Computed values

r2SCAN+rVV10 run on clean Ta(110) surface, surface Ta atom (bonded to 10 Ta, and to 2 C and 2 O of the adsorbate; level with the adsorbate-free surface's top heavy atom) beside the adsorbed product of the step Ru(dmbd)(CO)3 → Ru(dmbd)(CO)2* + CO* (dmbd = 2,3-dimethylbutadiene), coverage 0.81 per nm² (remark: the product may have lower forms) finished: shortest bond length Ta-Ta = 2.81 Å, longest bond length Ta-Ta = 3.30 Å, bond length Ta-C (to the adsorbate) = 2.19 Å, shortest bond length Ta-O (to the adsorbate) = 2.29 Å, longest bond length Ta-O (to the adsorbate) = 2.31 Å